First-principles data

HSE06 predicts that HgTe₆ (C2) has a computed least direct gap of 1.26 eV. r2SCAN gives Li2MgZnAs2 (P-4m2) a computed least direct gap of 1.58 eV. HSE06 gives CrB2P4 (P63/mmc) a computed least direct gap of 0.96 eV, a density of 3.62 g/cm³ and an energy above competing phases of 176 meV/atom. HSE06 predicts that Nb₂O₃F₃ (Cmm2) has a computed least direct gap of 1.76 eV and a density of 3.94 g/cm³. HSE06 predicts that PH₇ClF₃ (P1) has a computed least direct gap of 6.71 eV. HSE06 gives Pb₂GeO₆ (P4₂/mnm) a computed least direct gap of 0.66 eV and a computed band gap with spin-orbit coupling of 0.70 eV. HSEsol predicts that CdZnS₄ (P2₁/c) has a computed least direct gap of 2.70 eV, a computed band gap with spin-orbit coupling of 2.29 eV, a density of 4.53 g/cm³ and an energy above competing phases of 94 meV/atom. HSE06+D3 predicts that Al₂SeS₂ (R3m) has a computed least direct gap of 2.73 eV and a density of 3.32 g/cm³. HSE06 gives antiperovskite Ca₃SnO a computed least direct gap of 0.37 eV. HSE06 predicts that SrRh2O4 (P21/m) has a computed least direct gap of 3.28 eV. HSE06 predicts that BaGeO(TeO3)2 (Ama2) has a computed least direct gap of 3.88 eV. r2SCAN+rVV10 predicts that In₄AlN₅ (Cmc2₁) has a computed least direct gap of 0.76 eV. HSE06 predicts that BeZnSb₄ (P4₁) has a computed least direct gap of 1.56 eV. HSE06 predicts that Ba₂DyBiO₆ (R3̄) (remark: 4f levels left out) has a computed least direct gap of 3.97 eV. r2SCAN+rVV10 gives Hg₂SbI (I4̄2d) a computed least direct gap of 0.17 eV. r2SCAN predicts that BiAuO₂ (P2₁2₁2₁) has a computed least direct gap of 1.92 eV.